Computed values

Ni2BiAs [Pbcm] by r²SCAN -> width of hyperbolic range 0.00 eV, mean interband ε2 from 800 to 2500 nm 49